Computed values

formula; symmetry; method; result
LaAu2Zn6; P4/mmm; r2SCAN meta-GGA; "distance between the nearest gold and zinc atoms 2.60 Å; shortest Zn–Zn distance 2.65 Å; distance between the nearest lanthanum and gold atoms 3.29 Å"
orthorhombic Er2ZrS5; #62; r2SCAN meta-GGA; "distance between the nearest zirconium and sulfur atoms 2.51 Å; distance between the nearest erbium and sulfur atoms 2.77 Å"
rhombohedral CsNa2PuCl6; #146; r2SCAN+rVV10; "distance between the nearest sodium and chlorine atoms 2.73 Å; distance between the nearest plutonium and chlorine atoms 2.73 Å; distance between the nearest cesium and chlorine atoms 3.35 Å"
trigonal EuMg2As2; #164; r2SCAN meta-GGA; "distance between the nearest magnesium and arsenic atoms 2.66 Å; distance between the nearest europium and arsenic atoms 3.15 Å"
tetragonal HfFe4B2; #136; r2SCAN meta-GGA; "distance between the nearest iron and boron atoms 2.13 Å; distance between the nearest hafnium and boron atoms 2.60 Å"
hexagonal HfTa2; #194; r2SCAN meta-GGA; "shortest Ta–Ta distance 2.70 Å; distance between the nearest hafnium and tantalum atoms 3.19 Å"
orthorhombic ordered ScSI0.5Br0.5; #25; r2SCAN+rVV10; "distance between the nearest scandium and sulfur atoms 2.56 Å; distance between the nearest scandium and bromine atoms 2.67 Å; distance between the nearest scandium and iodine atoms 2.86 Å"
monoclinic Sc4FeBi; #15; r2SCAN meta-GGA; "distance between the nearest scandium and iron atoms 2.65 Å; distance between the nearest scandium and bismuth atoms 3.08 Å"
monoclinic Be(BH4)2; #15; r2SCAN+rVV10; "distance between the nearest boron and hydrogen atoms 1.19 Å; distance between the nearest beryllium and hydrogen atoms 1.58 Å"
rhombohedral BaNiCuGe; #160; r2SCAN meta-GGA; "distance between the nearest nickel and copper atoms 2.41 Å; distance between the nearest nickel and germanium atoms 2.45 Å; distance between the nearest barium and copper atoms 3.26 Å"
triclinic Bi14WO24; #1; r2SCAN meta-GGA; "distance between the nearest tungsten and oxygen atoms 1.78 Å; distance between the nearest bismuth and oxygen atoms 2.08 Å"
AlMoSbO6; P-31c; r2SCAN meta-GGA; "distance between the nearest aluminum and oxygen atoms 1.90 Å; distance between the nearest antimony and oxygen atoms 1.99 Å; distance between the nearest molybdenum and oxygen atoms 2.05 Å"
triclinic C10H5F3N4S; #2; r2SCAN+rVV10; "distance between the nearest hydrogen and nitrogen atoms 1.01 Å; distance between the nearest carbon and hydrogen atoms 1.09 Å; distance between the nearest carbon and nitrogen atoms 1.16 Å; distance between the nearest carbon and fluorine atoms 1.33 Å; shortest C–C distance 1.37 Å; distance between the nearest carbon and sulfur atoms 1.74 Å"
tetragonal BaCaLa2Ni; #123; r2SCAN meta-GGA; "distance between the nearest lanthanum and nickel atoms 2.79 Å; distance between the nearest calcium and nickel atoms 3.01 Å; distance between the nearest barium and calcium atoms 3.95 Å"
tetragonal FeIr4Al5; #123; r2SCAN meta-GGA; "distance between the nearest iron and aluminum atoms 2.47 Å; distance between the nearest iridium and aluminum atoms 2.56 Å"
monoclinic MgZn3Ga; #11; r2SCAN meta-GGA; "shortest Zn–Zn distance 2.50 Å; distance between the nearest zinc and gallium atoms 2.56 Å; distance between the nearest magnesium and zinc atoms 2.80 Å"